Calculated properties

Task: estimate the r2SCAN+rVV10 result for Ba4BiSbO in I4mm.
Answer: hydrostatic pressure coefficient of the energy gap -49.4 meV/GPa, computed volumetric deformation potential of the energy gap 1.73 eV, computed rate of change of the minimum vertical gap with the natural logarithm of volume 1.73 eV and hydrostatic bulk modulus 35.0 GPa

Task: estimate the r2SCAN+U result for Pb2VOF6 in C2/c.
Answer: hydrostatic pressure coefficient of the energy gap -2.5 meV/GPa, computed volumetric deformation potential of the energy gap 0.13 eV, computed rate of change of the minimum vertical gap with the natural logarithm of volume 0.22 eV, slope of ln(magnetic moment) vs. ln(volume) 0.04 and hydrostatic bulk modulus 50.7 GPa

Q: What does r2SCAN+U+rVV10 give for WTeCl9 in P-1?
A: The hydrostatic pressure coefficient of the energy gap is -78.8 meV/GPa, the computed volumetric deformation potential of the energy gap is 1.07 eV, the computed rate of change of the minimum vertical gap with the natural logarithm of volume is 1.23 eV, the slope of ln(magnetic moment) vs. ln(volume) is -0.02 and the hydrostatic bulk modulus is 13.6 GPa.

Q: What does r2SCAN+rVV10 give for C15H10CsNO5 in P21?
A: The hydrostatic pressure coefficient of the energy gap is -15.1 meV/GPa, the computed volumetric deformation potential of the energy gap is 0.25 eV, the computed rate of change of the minimum vertical gap with the natural logarithm of volume is 0.25 eV and the hydrostatic bulk modulus is 16.3 GPa.

Task: estimate the r2SCAN result for Sr2NH in R-3m.
Answer: hydrostatic pressure coefficient of the energy gap -12.9 meV/GPa, computed volumetric deformation potential of the energy gap 0.54 eV, computed rate of change of the minimum vertical gap with the natural logarithm of volume 0.22 eV and hydrostatic bulk modulus 42.0 GPa

Q: What does r2SCAN give for Al3BC3 in P63cm?
A: The hydrostatic pressure coefficient of the energy gap is 2.5 meV/GPa, the computed volumetric deformation potential of the energy gap is -0.40 eV, the computed rate of change of the minimum vertical gap with the natural logarithm of volume is -0.53 eV and the hydrostatic bulk modulus is 159 GPa.
As measured, Al3BC3 (phase not stated) has a bulk modulus of 123 GPa (ceramic).

Q: What does r2SCAN+rVV10 give for C18H28N4O2S2Si in P-1?
A: The hydrostatic pressure coefficient of the energy gap is -74.7 meV/GPa, the computed volumetric deformation potential of the energy gap is 0.86 eV, the computed rate of change of the minimum vertical gap with the natural logarithm of volume is 0.82 eV and the hydrostatic bulk modulus is 11.5 GPa.

Task: estimate the r2SCAN+U+rVV10 result for CsFeBr4 in Pnma.
Answer: hydrostatic pressure coefficient of the energy gap -62.2 meV/GPa, computed volumetric deformation potential of the energy gap 0.72 eV, computed rate of change of the minimum vertical gap with the natural logarithm of volume 0.96 eV, slope of ln(magnetic moment) vs. ln(volume) 0.05 and hydrostatic bulk modulus 11.6 GPa

Task: estimate the r2SCAN+rVV10 result for Rb3SbSe3 in P213.
Answer: hydrostatic pressure coefficient of the energy gap 3.2 meV/GPa, computed volumetric deformation potential of the energy gap -0.05 eV, computed rate of change of the minimum vertical gap with the natural logarithm of volume 0.10 eV and hydrostatic bulk modulus 14.8 GPa

Task: estimate the r2SCAN+U result for CaTiV(PO4)3 in Cc.
Answer: hydrostatic pressure coefficient of the energy gap -10.9 meV/GPa, computed volumetric deformation potential of the energy gap 1.48 eV, computed rate of change of the minimum vertical gap with the natural logarithm of volume 1.24 eV, slope of ln(magnetic moment) vs. ln(volume) 0.08 and hydrostatic bulk modulus 136 GPa

Q: What does r2SCAN+rVV10 give for C7H4AgBrO3 in P21/c?
A: The hydrostatic pressure coefficient of the energy gap is -47.4 meV/GPa, the computed volumetric deformation potential of the energy gap is 0.74 eV, the computed rate of change of the minimum vertical gap with the natural logarithm of volume is 1.39 eV and the hydrostatic bulk modulus is 15.6 GPa.

Task: estimate the r2SCAN result for CdGa4As4Se in R3m.
Answer: hydrostatic pressure coefficient of the energy gap 104 meV/GPa, computed volumetric deformation potential of the energy gap -6.99 eV, computed rate of change of the minimum vertical gap with the natural logarithm of volume -6.99 eV and hydrostatic bulk modulus 67.2 GPa

Q: What does r2SCAN give for CuZnPdF6 in P-31c?
A: The hydrostatic pressure coefficient of the energy gap is -17.6 meV/GPa, the computed volumetric deformation potential of the energy gap is 1.66 eV, the computed rate of change of the minimum vertical gap with the natural logarithm of volume is 1.63 eV, the slope of ln(magnetic moment) vs. ln(volume) is 0.07 and the hydrostatic bulk modulus is 94.6 GPa.

Task: estimate the r2SCAN+rVV10 result for PtGeS4 in P2/m.
Answer: hydrostatic pressure coefficient of the energy gap -178 meV/GPa, computed volumetric deformation potential of the energy gap 4.93 eV, computed rate of change of the minimum vertical gap with the natural logarithm of volume 2.91 eV and hydrostatic bulk modulus 27.7 GPa

Task: estimate the r2SCAN result for Mg5ZnO6 in C2/m.
Answer: hydrostatic pressure coefficient of the energy gap 46.3 meV/GPa, computed volumetric deformation potential of the energy gap -7.91 eV, computed rate of change of the minimum vertical gap with the natural logarithm of volume -8.24 eV and hydrostatic bulk modulus 171 GPa

Q: What does r2SCAN+rVV10 give for C14H18Cl2N2 in C2?
A: The hydrostatic pressure coefficient of the energy gap is -242 meV/GPa, the computed volumetric deformation potential of the energy gap is 3.71 eV, the computed rate of change of the minimum vertical gap with the natural logarithm of volume is 1.98 eV and the hydrostatic bulk modulus is 15.4 GPa.